Simulation summary

Within r2SCAN with HSE06 band edges + a polaron self-interaction correction, the Au_{Zn} defect in cubic ordered ZnSe0.25S0.75 (P-43m) (an ordered alloy) (remark: this method missed its lab check on levels) is found to have a zero-phonon line (ZPL) for electron capture at q = 0 of 1.84 eV, an E_rel (e⁻ capture at q = 0) of 0.25 eV, an average phonon energy for electron capture in charge state 0 of 27 meV, a lower limit on the Huang–Rhys factor for electron capture by a center of charge 0 of 9.3, a classical barrier for nonradiative electron capture in the 0 charge state of 2.56 eV and a free-to-bound emission linewidth at 300 K (electron capture in charge state 0) of 0.28 eV.

The K_{B} defect in cubic boron monoarsenide (F-43m) was studied in HSE06 (remark: not converged with the cell's size), where its zero-phonon line for hole capture in charge state -1 equals 0.94 eV.

The Sn_{Sb} defect in cubic ordered AlSb0.125As0.875 (F-43m) (an ordered alloy) was studied in HSE06 (remark: a lower state may be missing; not checked against measurements), where its zero-phonon line (ZPL) for electron capture at q = 0 equals 0.93 eV, its E_rel (e⁻ capture at q = 0) equals 0.30 eV, its average phonon energy for electron capture in charge state 0 equals 39 meV, its lower limit on the Huang–Rhys factor for electron capture by a center of charge 0 equals 7.7, its classical barrier for nonradiative electron capture in the 0 charge state equals 0.33 eV and its emission peak energy for radiative electron capture in charge state 0 equals 0.63 eV.